| compound | space group | case | theory | mean magnitude of m_s(Mn) inside atomic spheres [μB] | mean magnitude of m_s(Ge) inside atomic spheres [μB] | mean magnitude of m_s(Si) inside atomic spheres [μB] |
|---|---|---|---|---|---|---|
| Mn5Si0.75Ge2.25 | #193 | random solid solution | r2SCAN meta-GGA | 3.08 | 0.17 | 0.19 |